At the DFT-r2SCAN level, In2S3 in R-3m, #166 shows a formation energy per atom of -0.7 eV per atom. In experiments on In2S3 (I41/amd), the formation enthalpy is -85 kcal/mol (298 K).